Q: What does PBEsol give for NaLaMoO5 [P4/nmm] (remark: doubtful)?
A: The hole effective mass (harmonic mean over directions) is 2.163 m0.

Q: What does PBE+D3(BJ) give for trigonal Al₄TeSe₂S [P3m1, #156] (on the lattice of Ga4TeSe2S)?
A: The hole effective mass (harmonic mean over directions) is 0.322 m0, the polycrystalline shear modulus in the Voigt-Reuss-Hill approximation is 20.70 GPa, the Hill Young's modulus EH is 51.70 GPa, the c11 is 86.33 GPa and the c12 is 23.04 GPa.